When the (100) surface plane of nickel(II) orthosilicate olivine is calculated with the study of adsorption in HSE06+D4 (starting from r2SCAN's structures), the adsorption energy of CO by HSE06+D4 is -0.16 eV.

When Ca incorporated on the La sublattice in La2MgO2Se2 (P-4m2) is calculated with derived from HSE06, and from the study of a defect (r2SCAN, against HSE06's band edges, with one trapped carrier's self-interaction removed), the distance of the dopant's acceptor level from the nearer band edge is 0.55 eV.

When LaSbS3 (P212121) is calculated with the study of doping limits (r2SCAN, against HSE06's band edges), the n-type doping limit below the conduction-band bottom is 0.71 eV.

We ran B3LYP on Zn15SnO16 (Cm) and found that its volume is 12.7 Å³ per atom.

We ran r2SCAN+rVV10 on SrYCuTe3 (Cmcm) and found that its formation energy is -1.42 eV per atom.

We ran r2SCAN+D4 on TiXe15N16H16O48F32 (Cm) (remark: the magnetic order is undecided) and found that its largest atomic moment is 0.15 μB, its magnetisation is 0.01 T and its size of the spin polarisation at Fermi level is 22 %.

We ran HSE06 with spin-orbit coupling where it matters, at 300 K on CaGe4O9 (P321) (carriers: electrons) and found that its density-of-states mass of the electrons in HSE06 is 0.38 mₑ.

We ran r2SCAN, harmonic on LaRhIn (P-62m) and found that its lowest optical phonon at Γ (negative if imaginary) by r2SCAN is 65 cm⁻¹, its highest phonon at Γ without the LO shift by r2SCAN is 169 cm⁻¹, its lowest phonon among the waves that double the cell (negative if imaginary) by r2SCAN is 38 cm⁻¹, its most imaginary phonon (negative, or 0 if there is none) by r2SCAN is 0 cm⁻¹, its top of the phonon spectrum by r2SCAN is 179 cm⁻¹ and its mean phonon frequency by r2SCAN is 96 cm⁻¹.

When the (210) surface plane of Ti4TaAl3 (I4/mcm) is calculated with DFT-r2SCAN, the work function is 4.19 eV.

When CuAu-I InAlAs2 is calculated with DFT-HSE06, the complexity factor of the holes in HSE06 is 0.7, the hole mass in HSE06, in the lightest direction is 0.32 mₑ, the hole mass in HSE06, in the heaviest direction is 0.58 mₑ, the least vertical distance from the holes' band to the next, near its edge, in HSE06 is 0.12 eV, the assured complexity factor of the holes in HSE06 is 0.7 and the assured density-of-states mass of the holes in HSE06 is 0.31 mₑ.

We ran DFT-r2SCAN on the (10-10) surface plane of magnetoplumbite-type CA6 and found that its ionization potential is 5.75 eV.

When LaCu3Cr4O12 (Im-3) is calculated with r2SCANh, the computed least direct gap is 1.51 eV, the computed band gap with spin-orbit coupling is 1.36 eV, the density is 6.24 g/cm³ and the energy above competing phases is 8 meV/atom.